SOGGA gives a (110) slab of ZnCd$_3$Te$_4$ (Pmc2$_1$) (8.6 Å thick layer) a conduction band minimum below the vacuum level of 3.8 eV.